Calculated properties

With TASK on r2SCAN geometries, we obtain for AlSb:C (F-43m, N_C = 2.7×10²⁰ cm⁻³, 1.56% of Sb sites) (ordered neutral dopants, r2SCAN+rVV10 lattice parameters of the pristine host, spin-orbit coupling neglected) (remark: the same calculation in HSE06 missed its lab check) a Drude effective mass for an equal density of holes in the rigid bands of the undoped host of 0.394 m0 and a rigid-band unscreened plasma energy of the pristine host at equal hole density of 0.967 eV.